First-principles data

compound	case	theory	remark	result
a-In-Ga-O (cation ratio In:Ga = 1:5)	metal atom (of those within 4 Å) whose 1s level changes most at an O vacancy (charge +2)	LAK ΔSCF on r2SCAN geometries	not checked against measurements; a learned potential made the glass; some sites include a lasting rearrangement of the glass	site-to-site variation (1σ) in the Ga 2p core-level shift across the 6 sites where the atom in question is Ga 0.29 eV
low-density amorphous structure of InGaZnO₄ at 5.24 grams per cubic centimetre	nearest metal to an H on metal at an O vacancy holding one H (charge -1; with two electrons trapped on metals)	LAK ΔSCF on r2SCAN geometries	not checked against measurements; a learned potential made the glass; some sites may ionize in a larger cell; some sites include a lasting rearrangement of the glass; most sites are probably less stable than at charge +1	site-to-site variation (1σ) in the Ga 2p core-level shift across the 15 sites where the atom in question is Ga 0.28 eV
amorphous oxide with a metal composition of In:Ga:Zn = 1:2:1	metal with a share of the trapped electrons at interstitial H (charge -1; with two electrons trapped on metals)	r2SCAN ΔSCF	not checked against measurements; a learned potential made the glass; some sites may ionize in a larger cell; most sites include a lasting rearrangement of the glass; most sites are probably less stable than at charge +1	site-to-site variation (1σ) in the Ga 2p core-level shift across the 8 sites where the atom in question is Ga 0.34 eV; site-to-site variation (1σ) in the In 3d core-level shift across the 14 sites where the atom in question is In 0.30 eV
amorphous In-Ga-Zn oxide (In:Ga:Zn = 1:1:2)	nearest metal to an H on metal at an O vacancy holding one H (charge -1; with two electrons trapped on metals)	HSE06 ΔSCF on r2SCAN geometries	not checked against measurements; a learned potential made the glass; most sites may ionize in a larger cell; some sites include a lasting rearrangement of the glass; most sites are probably less stable than at charge +1	site-to-site variation (1σ) in the Ga 2p core-level shift across the 5 sites where the atom in question is Ga 0.29 eV